Q: What does transition-state theory on optB88-vdW//r2SCAN+rVV10 (no better than guessing on published processes) give for the initial uptake of MoO2Cl2 after the inhibitor aniline (100 Pa; a layer with a one-molecule gap in each cell wherever it stays) on bare Mo(110) surface relative to amorphous Ta2O5 with 4.7 OH nm⁻² (precursor supplied at 10 Pa) (remark: r2SCAN+rVV10 missed its lab check on sticking probabilities; first steps on ideal surfaces, not a film's selectivity; one patch of a glass that a learned potential made; the slab has a lower form; this approach missed its lab check on selectivity; uptake on Mo(110) may be too high; uptake on Ta2O5 may be too low)?
A: The log10 uptake rate on Mo(110) minus log10 uptake rate on Ta2O5 at 250 °C is 4.2, the log10 uptake rate on Mo(110) minus log10 uptake rate on Ta2O5 at 400 °C is 4.3 and the log10 uptake rate on Mo(110) minus log10 uptake rate on Ta2O5 at 550 °C is 4.3.